Computed values

PBEsol run on FeNi2W (P4/mmm) (remark: doubtful: the cell and its end members may not have kept one structure) finished: mixing enthalpy with respect to Pm-3m Fe3W and Pm-3m Ni3W = -123.4 meV per atom
WC run on Fe2NiW (P4/mmm, no. 123) (remark: doubtful: it includes the strain energy of another functional's geometry) finished: mixing enthalpy with respect to Pm-3m Fe3W and Pm-3m Ni3W = -73.55 meV per atom
MACE-MPA-0 (machine-learned potential) run on FeNi5W2 (I4/mmm, no. 139) (remark: doubtful: the cell and its end members may not have kept one structure) finished: mixing enthalpy with respect to Pm-3m Fe3W and Pm-3m Ni3W = -40.33 meV per atom